| Crystal | Symmetry | Case | Theory | Remark | Result |
|---|---|---|---|---|---|
| an O vacancy in amorphous In-Ga oxide (In:Ga = 3:1) | - | - | HISS | a learned potential made the glass; not checked against measurements; some of its traps are shallow in r2SCAN, and may ionise in a larger cell | sample-to-sample standard deviation of the ε(+2/0) charge transition level, each charge state at its most stable site 0.16 eV |
| C_i in an amorphous-SiO2 stack bounded by Mo(110) electrodes, with 1.8 more O atoms per nm² | - | electrode outer plane, interface 1, 8.9×10¹³/cm² | HSE06 | one site in one model | QTAIM atomic charge of C -1.43 e |
| aqueous cleavage of the Sn-O bond of Sn(OH)3-OSi(OH)3 (a cluster model of a silicate of Sn) by water | - | 3 extra explicit H2O, pure water, hydrolysis reaction | ωB97M-V/SMD//B3LYP-D4 | this method missed its lab check; no saddle was found, so a constrained structure stands in for it; includes the metal's uptake of water; the metal may hold too few waters; forms with a further bridge, which can be much lower, were left out | Gibbs free energy of activation for Sn–O bond cleavage at 25 °C relative to the separated reactants 1.0 kJ/mol |
| antipolar HfO2 (orthorhombic, Pbca, No. 61) with cation-site occupancies of 12.5% Y and 6.25% Si and a compensating O-site vacancy fraction of 3.12% | - | cell and ions relaxed to zero stress, single Hf26Y4Si2O62 SQS cell | HSE06 on r2SCAN+rVV10 geometries | not checked against measurements | calculated band-gap energy (counting any defect levels) 5.60 eV |
| rutile magnesium fluoride | #136 | W_Mg center | r2SCAN with HSE06 band edges | an unsure finite-size correction | zero-phonon line (ZPL) for electron capture at q = +2 5.91 eV; relaxation energy for electron capture in charge state +2 1.49 eV; average phonon energy for electron capture in charge state +2 73 meV; lower bound on the HR factor for electron capture at charge +2 20.4; classical electron capture barrier for charge state +2 3.26 eV; FWHM at 300 K of the luminescence from electron capture by a centre of charge +2 0.83 eV |
| a-GaZnO (Ga:Zn = 1:1) | - | Zn atom (bonded to 4 O; 3.96 Å from the defect) at an O vacancy holding one H (charge +1; as H on metal; the missing O was bonded to 1 Ga and 3 Zn; nearest metals Zn at 1.7 Å, Zn at 1.8 Å, Zn at 2.6 Å, Ga at 3.2 Å and Ga at 3.2 Å) | LAK on r2SCAN geometries | such values missed their lab check; a learned potential made the glass; includes a lasting rearrangement of the glass | ⁶⁷Zn NMR quadrupolar coupling parameter C_Q 17.9 MHz |
| gas-phase reaction AsH2Me → AsH2 + Me | - | - | CCSD(T)//PBE0-D3(BJ) | - | reaction enthalpy for bond cleavage at 298 K 260.8 kJ/mol |
| reaction 1/2 [RhCl(PF3)2]2(g) + 1/2 Zn(C2H5)2(g) → Rh(s) + 1/2 ZnCl2(g) + 2 PF3(g) + 1/2 C2H4(g) + 1/2 C2H6(g) | - | - | ωB97M(2) with measured sublimation enthalpies | the same calculation in ωB97M-V missed its lab check | ΔH(298 K) of reaction 0.30 eV |
| F on O's site in amorphous InGaZnO4 (cooled at 3 K/ps) | - | at an O site originally bonded to Ga at 1.90 Å, Zn at 1.92 Å, Zn at 2.01 Å, In at 2.30 Å | HISS | a learned potential made the glass; not checked against measurements; one site in one model | V_O filling energy per ½F2 (charge 0 vacant, +1 occupied, εF at the CBM, negative if energy is released) -4.13 eV; V_O filling energy per ½F2 (charge +2 vacant, +1 occupied, εF at the CBM, negative if energy is released) -4.46 eV |
| vapor-phase conversion of Ru(CH2CHCHCH2)(CO)2 into RuH(CH2CHCHCH2)Cl(CO)2 via HCl oxidative addition | - | - | ωB97X-D3(BJ) | a species has a lower, rearranged form; the path may end in a higher isomer of the product | entropy of reaction at 298 K and 1 bar -151.1 J/(mol K); zero-point vibrational energy contribution to the heat of reaction 9.8 kJ/mol |
| gas-phase dissociative electron attachment e⁻ + Ge(NMe2)3 → Ge(NMe2)2 + NMe2⁻ | - | - | r2SCAN-D4//ωB97X-D3(BJ) | not checked against measurements | minimum energy thermochemically required for the reaction at 0 K 0.64 eV |
| wurtzite gallium nitride | - | Si_Ga-V_Ga, charge -1, spin 1/2, about C1 symmetry, nucleus: Ga with 4 N at 1.94 to 1.96 Å, 4.74 Å from the atom with the most spin | DD-PBE0 on HSE06 geometries | - | ⁶⁹Ga quadrupole coupling constant 2.96 MHz; ∫(ρ↑ − ρ↓) dV over the atom's Voronoi cell 0.003 electrons |
| gaseous InMe2(acac) | - | name: (acetylacetonato)dimethylindium | ωB97X-D3(BJ) | - | distance from central In to ligand C 2.130 angstrom; distance from central In to ligand O 2.162 angstrom; angle subtended at In by two C atoms 140 °; C–In–O angle 105 °; angle subtended at In by two O atoms 86 ° |
| CaF2 (calcium fluoride) | #225 | CaF2-type, under uniaxial tensile stress along [110] | RPBE | past the first instability in r2SCAN | σ_true (tension, ε = 12.5%) 5.97 GPa; σ_true (tension, ε = 15%) 6.56 GPa; σ_true (tension, ε = 17.5%) 6.92 GPa; σ_true (tension, ε = 20%) 7.16 GPa; σ_true (tension, ε = 22.5%) 7.28 GPa; σ_true (tension, ε = 25%) 7.30 GPa |
| amorphous Si3N4 with 4.3 F and 4.3 NH per nm² | - | etch step (*N)SiF3 + F2(g) → *NF + SiF4(g) (F2 breaking the last Si-N back bond; once the site has reacted with 2 HF), at the Si that starts bonded to F at 1.57, F at 1.58, F at 1.58 and N at 1.67 Å, whose 1.67 Å bond breaks, 1.16 nm² cell | r2SCAN+rVV10 | its edge-sharing tetrahedra may be unusually reactive; one patch of a glass that a learned potential made; one site of one small amorphous model; the surface is metastable, as it has a lower form | calculated HOMO–LUMO gap of the thin slab after the step (including surface states, any gaseous product removed) 4.07 eV |
| AlN (aluminum nitride) | #186 | Mg replacing Al at an edge-type threading dislocation with an a-type Burgers vector, Burgers vector 1/3⟨11-20⟩, line along [0001], glide plane (1-100), core structure: 4 ring, one defect per 10.0 Å of line | HSE06 on r2SCAN geometries | the same calculation in r2SCAN missed its lab check in Si; the clean core has a lower form, which was corrected for | binding energy to the dislocation (positive = attractive) at a Fermi level 0.5 eV above the VBM 2.22 eV; binding energy to the dislocation (positive = attractive) at a Fermi level 3.72 eV above the VBM 1.57 eV |
| amorphous oxide with a metal composition of In:Ga:Zn = 3:1:1 | - | O atom (bonded to 4 In; 3.15 Å from the defect) at interstitial H (charge +1; as a hydroxyl; nearest metals In at 2.5 Å, Ga at 2.6 Å, In at 2.7 Å, In at 2.7 Å and In at 2.8 Å) | HSE06 on r2SCAN geometries | such values missed their lab check; a learned potential made the glass | electric quadrupole coupling constant C_Q of the O-17 nucleus 2.49 MHz |
| monoclinic Hf0.5Zr0.5O2 (P21/c) with uncompensated O vacancies on 3.12% of O sites | - | in-plane lattice fixed to the polar phase's (001) plane at 0% biaxial strain, most stable orientation of this phase, one Hf16Zr16O62 special quasirandom structure | r2SCAN+rVV10 | - | average effective coordination number of Hf 6.8; mean bond length at Hf sites 2.127 angstrom; average effective coordination number of Zr 6.3; mean bond length at Zr sites 2.137 angstrom; average effective coordination number of O 3.4; mean bond length at O sites 2.132 angstrom |
| aqueous [TaOF(OH)4]²⁻ | - | octahedral, singlet | ωB97M-V/SMD//B3LYP-D4 with 12 explicit outer waters | - | summed IAO partial charge of the outer waters -0.61 e |
| tetragonal barium titanate | #99 | Cr_Ba center | HSE06 | the perfect host is probably unstable at 0 K | r_min(Cr–O), charge state q = +4 1.51 angstrom; displacement of Cr from the lattice site in charge state +4 1.25 angstrom; r_min(Cr–O), charge state q = +3 1.51 angstrom; displacement of Cr from the lattice site in charge state +3 1.23 angstrom; r_min(Cr–O), charge state q = +1 1.85 angstrom; displacement of Cr from the lattice site in charge state +1 1.21 angstrom |
| the reaction CH3NC* → CH2NC* + H* on Ni(111) | - | - | r2SCAN+rVV10//rev-vdW-DF2 | the same calculation in rev-vdW-DF2 missed its lab check | activation energy from the adsorbed reactant 1.07 eV |
| otherwise clean Si(001)-2×1 | - | reaction H* + Br* → HBr(g) (recombinative desorption) at neighbouring atoms of two dimers in one row (Si-H and Ge-Br), 2.36 nm² cell | r2SCAN+rVV10 | not checked against measurements; a state with two lone dangling bonds may have a lower, spin-polarized form | reaction energy to the separated products 2.35 eV |
| the reactant complex of the gas-phase addition RuOF4 + NH3 → Ru(NH2)(OH)F4 | - | singlet | ωB97M-V//ωB97X-D3(BJ) | not checked against measurements | enthalpy relative to the separated reactants at 298 K -86.7 kJ/mol |
| antiparallel bilayer SnS2 halfway between the AbC AcB and AbC BaC stackings | - | at 8 GPa vertical pressure, sites listed from the bottom up, capitals for anions | optB86b-vdW | not checked against measurements; sensitive to the choice of valence shells | total energy (enthalpy) minus that of the AbC AcB stacking 91.52 meV per unit cell; interlayer distance between facing atomic planes 2.413 angstrom |